{"compound": "MoRu2", "space_group": "C2/m", "system": "(20-1) surface", "method": "r²SCAN", "r2SCAN-calculated fluorine adsorption energy ΔE_F [eV]": -1.164}
{"compound": "TaFe2B2", "space_group": "I4/mmm", "system": "(112) surface", "method": "r²SCAN", "r2SCAN-calculated fluorine adsorption energy ΔE_F [eV]": -1.606}
{"compound": "orthorhombic ZrGe (zirconium monogermanide)", "space_group": "Pnma", "system": "(101) face, slab: large", "method": "r²SCAN", "r2SCAN-calculated fluorine adsorption energy ΔE_F [eV]": -3.004}
{"compound": "hexagonal Zr2CdN(0001)", "space_group": "P63/mmc", "method": "r²SCAN", "r2SCAN-calculated fluorine adsorption energy ΔE_F [eV]": -3.031}
{"compound": "Zr3Nb2Ge3", "space_group": "P63/mcm", "method": "r²SCAN", "remark": "−3.11 eV on another face", "r2SCAN-calculated fluorine adsorption energy ΔE_F [eV]": -2.608}
{"compound": "Fe3Pd4", "space_group": "C2/m", "system": "(31-1) surface", "method": "r²SCAN", "r2SCAN-calculated fluorine adsorption energy ΔE_F [eV]": -0.978}
{"compound": "tetragonal TbFe8Al4(100)", "space_group": "I4/mmm", "method": "r²SCAN", "r2SCAN-calculated fluorine adsorption energy ΔE_F [eV]": -2.066}
{"compound": "cubic TiNiZn2(110)", "space_group": "F-43m", "method": "r²SCAN", "r2SCAN-calculated fluorine adsorption energy ΔE_F [eV]": -2.016}
{"compound": "monoclinic NiPdSi2(011)", "space_group": "P21/m", "method": "r²SCAN", "r2SCAN-calculated fluorine adsorption energy ΔE_F [eV]": -1.998}
{"compound": "MgZr3N4", "space_group": "I4/mmm", "system": "(100) surface", "method": "r²SCAN", "r2SCAN-calculated fluorine adsorption energy ΔE_F [eV]": -2.236}
{"compound": "tetragonal YMg8Cu4", "space_group": "I4/mmm", "method": "r²SCAN", "r2SCAN-calculated fluorine adsorption energy ΔE_F [eV]": -2.743}
{"compound": "hexagonal Zr2Fe3Al(0001)", "space_group": "P63/mmc", "method": "r²SCAN", "r2SCAN-calculated fluorine adsorption energy ΔE_F [eV]": -1.852}